Simulation summary

Boltzmann equation in PET-MAD, on a structure that the potential relaxed and DFT didn't predicts that YBO3 in R-3c (temperature: 300) has a direction-averaged lattice thermal conductivity at 300 K from the phonon BTE with a machine-learning interatomic potential of 6.90 W m⁻¹ K⁻¹, a lattice contribution to the thermal conductivity at 300 K, maximum over all directions (Boltzmann transport, machine-learnt potential) of 7.31 W m⁻¹ K⁻¹, a lowest directional lattice thermal conductivity at 300 K from the Boltzmann transport equation with a machine-learning interatomic potential of 6.70 W m⁻¹ K⁻¹, a MLIP-based Boltzmann-transport lattice thermal conductivity anisotropy (highest/lowest direction) at 300 K of 1.09, an average lattice thermal conductivity without isotope scattering at 300 K from the Boltzmann transport equation with a machine-learned interatomic potential of 6.99 W m⁻¹ K⁻¹ and an average phonon broadening relative to mode frequency at 300 K from the BTE with a machine-learning force field of 1.89 %.

Boltzmann equation in PET-MAD, on a structure that the potential relaxed and DFT didn't predicts that RhSbTe in P2₁3 (temperature: 300) has a direction-averaged lattice thermal conductivity at 300 K from the phonon BTE with a machine-learning interatomic potential of 17.67 W m⁻¹ K⁻¹, a lattice contribution to the thermal conductivity at 300 K, maximum over all directions (Boltzmann transport, machine-learnt potential) of 17.67 W m⁻¹ K⁻¹, a lowest directional lattice thermal conductivity at 300 K from the Boltzmann transport equation with a machine-learning interatomic potential of 17.67 W m⁻¹ K⁻¹, a MLIP-based Boltzmann-transport lattice thermal conductivity anisotropy (highest/lowest direction) at 300 K of 1.00, an average lattice thermal conductivity without isotope scattering at 300 K from the Boltzmann transport equation with a machine-learned interatomic potential of 18.55 W m⁻¹ K⁻¹ and an average phonon broadening relative to mode frequency at 300 K from the BTE with a machine-learning force field of 0.25 %.